Computed values

DFT-LDA gives ZrCoNiSn(110) surface (F-43m) (4.4 Å film) an average DOS within approximately ±0.2 eV of the Fermi level of 1.144 states/eV per atom.
PBEsol+DMFT gives Sb substituting for Ni in wolframite-type NiMoO4 (P2/c) (1 in 4) a largest screened d-shell local moment in the paramagnetic phase of 1.837 μ_B and a largest unscreened (instantaneous) d-shell local moment of 1.891 μ_B.
r2SCAN meta-GGA gives Sn substituting for In in TiIrRhIn (I-4m2) (1 in 8) an average DOS within approximately ±0.4 eV of the Fermi level of 0.343 states/eV per atom.
optPBE-vdW gives V_N^{0} (next to 3 Mg and 3 Nb) in Mg4ZrNb3N8 (R-3m) (32-atom cell) an average DOS within approximately ±0.4 eV of the Fermi level of 0.294 states/eV per atom.
HISS predicts that a (001) film of IrPt (about 8 Å thick, with Rh for the outermost Ir) has a theoretical energy gap of 0.00 eV.
HSE06 hybrid DFT predicts that La6AgGa(100) surface (I4/mmm) (13.3 Å film) has an electron work function of 2.88 eV.
HISS gives Ir_i^{0} in Ca3Ir2Ga (R-3c) (24-atom cell) an average DOS within approximately ±0.4 eV of the Fermi level of 0.345 states/eV per atom.
r2SCAN meta-GGA gives a (10-10) film of Sc3Ru2NiSn3 (about 13 Å thick (on the ordered crystal's own axes), with Hf for the outermost Sc) an average DOS within approximately ±0.2 eV of the Fermi level of 0.577 states/eV per atom.